Calculated properties

Task: estimate the the study of doping limits (r²SCAN+rVV10, against HSE06's band edges) result for stannite-type Cu2CdSnTe4.
Answer: n-type doping limit below the conduction band minimum 0.30 eV and p-type pinning level E_pin − E_VBM -0.07 eV

Q: What does the study of doping limits (r²SCAN+rVV10, against HSE06's band edges) give for In2AsP (#115)?
A: The n-type doping limit below the conduction band minimum is -1.05 eV and the p-type pinning level E_pin − E_VBM is -0.52 eV.

Task: estimate the the study of doping limits (r²SCAN, against HSE06's band edges) result for Ba6ThO8 (#225).
Answer: n-type doping limit below the conduction band minimum -0.18 eV and p-type pinning level E_pin − E_VBM 1.34 eV

Q: What does the study of doping limits (r²SCAN, against HSE06's band edges) give for Cd2SiO4 (#70)?
A: The n-type doping limit below the conduction band minimum is -0.88 eV.